amorphous In-Ga-Zn oxide (In:Ga:Zn = 1:1:2), Ga atom (bonded to 4 O at 1.81 to 1.91 Å), defect-free, quenched sample 1
functional: r²SCAN with semicore states
remark: such values missed their lab check; a learned potential made the glass
quadrupole coupling C_Q of ⁷¹Ga: -18.7 MHz